DFT results

Compound & Symmetry & System & Theory & Result \\
\hline
ScAl₂ & P6₃/mmc, no. 194 & (101̄0)-oriented surface, t_film = 4.6 Å & MVS & density of states within about 0.2 eV of the Fermi level 0.496 states/eV per atom \\
La₃Pt₂NiZnSn₂ & Amm2, no. 38 & - & DFT (PBEsol) & formation energy -0.9 eV/atom \\